Calculated properties

interstitial H in amorphous Ga-Zn-O with an Ga/Zn atomic ratio of 5/1, realization no. 8 of the 174-atom cell by r²SCAN + transition-state theory (remark: a learned potential made the glass; the activation energy is too high, to judge by measurements) => log10 of the defect diffusion coefficient in cm²/s for charge state +1 at 100 °C -17.4, log10 of the defect diffusion coefficient in cm²/s for charge state +1 at 200 °C -13.9, log10 of the defect diffusion coefficient in cm²/s for charge state +1 at 300 °C -11.6, log10 of the defect diffusion coefficient in cm²/s for charge state +1 at 400 °C -10.0
O vacancy in low-density a-InGaZnO4 (density 4.75 g/cm³), realization no. 6 of the 168-atom cell by HISS + transition-state theory with r²SCAN prefactors (remark: a learned potential made the glass; not checked against measurements) => trap-limited defect diffusivity at 100 °C as log10(D in cm²/s), EF at the CBM, trapping in charge state 0 -36.6, trap-limited defect diffusivity at 200 °C as log10(D in cm²/s), EF at the CBM, trapping in charge state 0 -29.0, trap-limited defect diffusivity at 300 °C as log10(D in cm²/s), EF at the CBM, trapping in charge state 0 -24.1, trap-limited defect diffusivity at 400 °C as log10(D in cm²/s), EF at the CBM, trapping in charge state 0 -20.6
interstitial H in amorphous In-Ga-O with an In/Ga atomic ratio of 1/5, mean across samples by HSE06 (relaxed in HSE06) + transition-state theory with r²SCAN prefactors (remark: a learned potential made the glass; the activation energy is too high, to judge by measurements) => trap-limited defect diffusivity at 100 °C as log10(D in cm²/s), EF at the CBM, trapping in charge state -1 -19.7, trap-limited defect diffusivity at 200 °C as log10(D in cm²/s), EF at the CBM, trapping in charge state -1 -15.8, trap-limited defect diffusivity at 300 °C as log10(D in cm²/s), EF at the CBM, trapping in charge state -1 -13.2, trap-limited defect diffusivity at 400 °C as log10(D in cm²/s), EF at the CBM, trapping in charge state -1 -11.5
interstitial H in amorphous In-Ga-Zn-O with an In:Ga:Zn atomic ratio of 1:1:2, realization no. 2 of the 162-atom cell by DD-PBE0 + transition-state theory with r²SCAN prefactors (remark: a learned potential made the glass; the activation energy is too high, to judge by measurements) => log10 of the defect diffusion coefficient in cm²/s for charge state +1 at 100 °C -16.9, log10 of the defect diffusion coefficient in cm²/s for charge state +1 at 200 °C -13.9, log10 of the defect diffusion coefficient in cm²/s for charge state +1 at 300 °C -11.9, log10 of the defect diffusion coefficient in cm²/s for charge state +1 at 400 °C -10.6
O-vacancy defect in an a-In-Zn-O film composition of In:Zn = 1:2 (atomic), realization no. 3 of the 156-atom cell by HSE06 (relaxed in HSE06) + transition-state theory with r²SCAN prefactors (remark: a learned potential made the glass; not checked against measurements) => log10 of the defect diffusion coefficient in cm²/s for charge state +2 at 100 °C -19.2, log10 of the defect diffusion coefficient in cm²/s for charge state +2 at 200 °C -15.6, log10 of the defect diffusion coefficient in cm²/s for charge state +2 at 300 °C -13.2, log10 of the defect diffusion coefficient in cm²/s for charge state +2 at 400 °C -11.5
interstitial H in amorphous In-Ga-Zn-O with an In:Ga:Zn atomic ratio of 1:3:2, realization no. 4 of the 168-atom cell by HISS + transition-state theory with r²SCAN prefactors (remark: a learned potential made the glass; the activation energy is too high, to judge by measurements; the highest saddle's energy is only estimated) => trap-limited defect diffusivity at 100 °C as log10(D in cm²/s), EF at the CBM, trapping in charge state -1 -19.7, trap-limited defect diffusivity at 200 °C as log10(D in cm²/s), EF at the CBM, trapping in charge state -1 -15.9, trap-limited defect diffusivity at 300 °C as log10(D in cm²/s), EF at the CBM, trapping in charge state -1 -13.4, trap-limited defect diffusivity at 400 °C as log10(D in cm²/s), EF at the CBM, trapping in charge state -1 -11.6
interstitial H in amorphous Ga-Zn oxide (Ga:Zn = 2:1), 168-atom sample no. 7 by HISS + transition-state theory with r²SCAN prefactors (remark: a learned potential made the glass; the activation energy is too high, to judge by measurements) => log10 of the defect diffusion coefficient in cm²/s for charge state +1 at 100 °C -19.1, log10 of the defect diffusion coefficient in cm²/s for charge state +1 at 200 °C -15.4, log10 of the defect diffusion coefficient in cm²/s for charge state +1 at 300 °C -13.0, log10 of the defect diffusion coefficient in cm²/s for charge state +1 at 400 °C -11.3
interstitial H in amorphous In-Ga-Zn-O with an In:Ga:Zn atomic ratio of 10:1:1, realization no. 4 of the 177-atom cell by r²SCAN + transition-state theory (remark: a learned potential made the glass; the activation energy is too high, to judge by measurements) => log10 of the defect diffusion coefficient in cm²/s for charge state +1 at 100 °C -20.2, log10 of the defect diffusion coefficient in cm²/s for charge state +1 at 200 °C -16.4, log10 of the defect diffusion coefficient in cm²/s for charge state +1 at 300 °C -13.9, log10 of the defect diffusion coefficient in cm²/s for charge state +1 at 400 °C -12.1
interstitial H in amorphous Ga-Zn-O with an Ga/Zn atomic ratio of 1/5, realization no. 6 of the 150-atom cell by r²SCAN + transition-state theory (remark: a learned potential made the glass; the activation energy is too high, to judge by measurements) => log10 of the defect diffusion coefficient in cm²/s for charge state +1 at 100 °C -19.3, log10 of the defect diffusion coefficient in cm²/s for charge state +1 at 200 °C -15.6, log10 of the defect diffusion coefficient in cm²/s for charge state +1 at 300 °C -13.2, log10 of the defect diffusion coefficient in cm²/s for charge state +1 at 400 °C -11.4
interstitial H in amorphous In-Ga-O with an In/Ga atomic ratio of 3/1, realization no. 3 of the 180-atom cell by r²SCAN + transition-state theory (remark: a learned potential made the glass; the activation energy is too high, to judge by measurements) => log10 of the defect diffusion coefficient in cm²/s for charge state +1 at 100 °C -16.4, log10 of the defect diffusion coefficient in cm²/s for charge state +1 at 200 °C -13.3, log10 of the defect diffusion coefficient in cm²/s for charge state +1 at 300 °C -11.2, log10 of the defect diffusion coefficient in cm²/s for charge state +1 at 400 °C -9.8
interstitial H in amorphous In-Ga-Zn-O with an In:Ga:Zn atomic ratio of 2:1:3, realization no. 7 of the 162-atom cell by DD-PBE0 + transition-state theory with r²SCAN prefactors (remark: a learned potential made the glass; the activation energy is too high, to judge by measurements) => log10 of the defect diffusion coefficient in cm²/s for charge state +1 at 100 °C -18.3, log10 of the defect diffusion coefficient in cm²/s for charge state +1 at 200 °C -14.7, log10 of the defect diffusion coefficient in cm²/s for charge state +1 at 300 °C -12.4, log10 of the defect diffusion coefficient in cm²/s for charge state +1 at 400 °C -10.7
interstitial H in amorphous In-Ga-Zn-O with an In:Ga:Zn atomic ratio of 3:2:1, realization no. 6 of the 174-atom cell by DD-PBE0 + transition-state theory with r²SCAN prefactors (remark: a learned potential made the glass; the activation energy is too high, to judge by measurements) => log10 of the defect diffusion coefficient in cm²/s for charge state +1 at 100 °C -18.3, log10 of the defect diffusion coefficient in cm²/s for charge state +1 at 200 °C -14.7, log10 of the defect diffusion coefficient in cm²/s for charge state +1 at 300 °C -12.4, log10 of the defect diffusion coefficient in cm²/s for charge state +1 at 400 °C -10.7
interstitial H in amorphous Ga-Zn oxide (Ga:Zn = 1:1), 162-atom sample no. 7 by DD-PBE0 + transition-state theory with r²SCAN prefactors (remark: a learned potential made the glass; the activation energy is too high, to judge by measurements) => trap-limited defect diffusivity at 100 °C as log10(D in cm²/s), EF at the CBM, trapping in charge state -1 -29.0, trap-limited defect diffusivity at 200 °C as log10(D in cm²/s), EF at the CBM, trapping in charge state -1 -23.1, trap-limited defect diffusivity at 300 °C as log10(D in cm²/s), EF at the CBM, trapping in charge state -1 -19.2, trap-limited defect diffusivity at 400 °C as log10(D in cm²/s), EF at the CBM, trapping in charge state -1 -16.4
interstitial H in amorphous In-Zn-O with an In/Zn atomic ratio of 1/3, realization no. 3 of the 153-atom cell by r²SCAN + transition-state theory (remark: a learned potential made the glass; the activation energy is too high, to judge by measurements) => log10 of the defect diffusion coefficient in cm²/s for charge state +1 at 100 °C -20.3, log10 of the defect diffusion coefficient in cm²/s for charge state +1 at 200 °C -16.2, log10 of the defect diffusion coefficient in cm²/s for charge state +1 at 300 °C -13.5, log10 of the defect diffusion coefficient in cm²/s for charge state +1 at 400 °C -11.6
interstitial H in amorphous In-Ga-Zn-O with an In:Ga:Zn atomic ratio of 1:3:6, realization no. 3 of the 154-atom cell by r²SCAN + transition-state theory (remark: a learned potential made the glass; the activation energy is too high, to judge by measurements) => trap-limited defect diffusivity at 400 °C as log10(D in cm²/s), EF at the CBM, trapping in charge state -1 -10.3
interstitial H in amorphous In-Ga-Zn oxide (In:Ga:Zn = 3:1:2), 168-atom sample no. 5 by DD-PBE0 + transition-state theory with r²SCAN prefactors (remark: a learned potential made the glass; the activation energy is too high, to judge by measurements; the highest saddle's energy is only estimated) => log10 of the defect diffusion coefficient in cm²/s for charge state +1 at 100 °C -16.9, log10 of the defect diffusion coefficient in cm²/s for charge state +1 at 200 °C -13.6, log10 of the defect diffusion coefficient in cm²/s for charge state +1 at 300 °C -11.5, log10 of the defect diffusion coefficient in cm²/s for charge state +1 at 400 °C -10.0
an O vacancy in amorphous In-Ga-Zn oxide (In:Ga:Zn = 2:1:2), 161-atom sample no. 5 by r²SCAN + transition-state theory (remark: a learned potential made the glass; not checked against measurements; corrected for the glass's own relaxation) => log10 of the defect diffusion coefficient in cm²/s for charge state +2 at 100 °C -23.2, log10 of the defect diffusion coefficient in cm²/s for charge state +2 at 200 °C -18.9, log10 of the defect diffusion coefficient in cm²/s for charge state +2 at 300 °C -16.2, log10 of the defect diffusion coefficient in cm²/s for charge state +2 at 400 °C -14.2
interstitial H in amorphous In-Ga-O with an In/Ga atomic ratio of 1/2, realization no. 5 of the 180-atom cell by r²SCAN + transition-state theory (remark: a learned potential made the glass; the activation energy is too high, to judge by measurements) => log10 of the defect diffusion coefficient in cm²/s for charge state +1 at 100 °C -17.5, log10 of the defect diffusion coefficient in cm²/s for charge state +1 at 200 °C -13.9, log10 of the defect diffusion coefficient in cm²/s for charge state +1 at 300 °C -11.6, log10 of the defect diffusion coefficient in cm²/s for charge state +1 at 400 °C -10.1
interstitial H in amorphous In-Ga-Zn-O with an In:Ga:Zn atomic ratio of 2:2:1, realization no. 4 of the 168-atom cell by HSE06 (relaxed in HSE06) + transition-state theory with r²SCAN prefactors (remark: a learned potential made the glass; the activation energy is too high, to judge by measurements) => trap-limited defect diffusivity at 100 °C as log10(D in cm²/s), EF at the CBM, trapping in charge state -1 -18.7, trap-limited defect diffusivity at 200 °C as log10(D in cm²/s), EF at the CBM, trapping in charge state -1 -15.3, trap-limited defect diffusivity at 300 °C as log10(D in cm²/s), EF at the CBM, trapping in charge state -1 -13.1, trap-limited defect diffusivity at 400 °C as log10(D in cm²/s), EF at the CBM, trapping in charge state -1 -11.5
O-vacancy defect in an a-In-Zn-O film composition of In:Zn = 1:5 (atomic), realization no. 4 of the 150-atom cell by DD-PBE0 + transition-state theory with r²SCAN prefactors (remark: a learned potential made the glass; not checked against measurements; the highest saddle's energy is only estimated) => log10 of the defect diffusion coefficient in cm²/s for charge state +2 at 100 °C -17.3, log10 of the defect diffusion coefficient in cm²/s for charge state +2 at 200 °C -13.8, log10 of the defect diffusion coefficient in cm²/s for charge state +2 at 300 °C -11.6, log10 of the defect diffusion coefficient in cm²/s for charge state +2 at 400 °C -10.0
interstitial H in amorphous In-Ga-Zn-O with an In:Ga:Zn atomic ratio of 1:1:4, realization no. 4 of the 156-atom cell by r²SCAN + transition-state theory (remark: a learned potential made the glass; the activation energy is too high, to judge by measurements) => trap-limited defect diffusivity at 100 °C as log10(D in cm²/s), EF at the CBM, trapping in charge state -1 -13.6, trap-limited defect diffusivity at 200 °C as log10(D in cm²/s), EF at the CBM, trapping in charge state -1 -11.2, trap-limited defect diffusivity at 300 °C as log10(D in cm²/s), EF at the CBM, trapping in charge state -1 -9.6, trap-limited defect diffusivity at 400 °C as log10(D in cm²/s), EF at the CBM, trapping in charge state -1 -8.5
vacant O site in amorphous In–Ga–Zn oxide (In:Ga:Zn = 3:1:1), realization no. 6 of the 168-atom cell by DD-PBE0 + transition-state theory with r²SCAN prefactors (remark: a learned potential made the glass; not checked against measurements) => trap-limited defect diffusivity at 300 °C as log10(D in cm²/s), EF at the CBM, trapping in charge state 0 -15.2, trap-limited defect diffusivity at 400 °C as log10(D in cm²/s), EF at the CBM, trapping in charge state 0 -12.9
vacant O site in amorphous In–Ga–Zn oxide (In:Ga:Zn = 2:1:1), realization no. 2 of the 171-atom cell by HSE06 + transition-state theory with r²SCAN prefactors (remark: a learned potential made the glass; not checked against measurements; corrected for the glass's own relaxation) => log10 of the defect diffusion coefficient in cm²/s for charge state +2 at 100 °C -16.1, log10 of the defect diffusion coefficient in cm²/s for charge state +2 at 200 °C -13.1, log10 of the defect diffusion coefficient in cm²/s for charge state +2 at 300 °C -11.2, log10 of the defect diffusion coefficient in cm²/s for charge state +2 at 400 °C -9.9
interstitial H in amorphous In-Ga-Zn-O with an In:Ga:Zn atomic ratio of 4:1:1, realization no. 2 of the 174-atom cell by HSE06 (relaxed in HSE06) + transition-state theory with r²SCAN prefactors (remark: a learned potential made the glass; the activation energy is too high, to judge by measurements) => log10 of the defect diffusion coefficient in cm²/s for charge state +1 at 100 °C -18.4, log10 of the defect diffusion coefficient in cm²/s for charge state +1 at 200 °C -14.9, log10 of the defect diffusion coefficient in cm²/s for charge state +1 at 300 °C -12.6, log10 of the defect diffusion coefficient in cm²/s for charge state +1 at 400 °C -11.0